Simulation summary

1. triclinic Ca5Mo2O32Re6 (P-1): r²SCAN theoretical density 4.05 g cm⁻³, ΔE vs. competing phases 35 meV atom⁻¹, E_coh per atom 5.79 eV per atom
2. triclinic O4Tl2W (P-1): r²SCAN+rVV10 theoretical density 8.47 g cm⁻³, E_coh per atom 5.23 eV per atom; vs experiment: O4Tl2W (hexagonal): density = 7.854 g/cm³
3. rhombohedral Co6O15Ta2Te2 (R32): r²SCAN+U+rVV10 theoretical density 6.51 g cm⁻³, ΔE vs. competing phases 19 meV atom⁻¹
4. orthorhombic Pd12Sn11Y12Zr (Amm2): r²SCAN theoretical density 7.89 g cm⁻³, ΔE vs. competing phases 28 meV atom⁻¹, E_coh per atom 4.83 eV per atom, DOS at the Fermi level 0.43 per eV per atom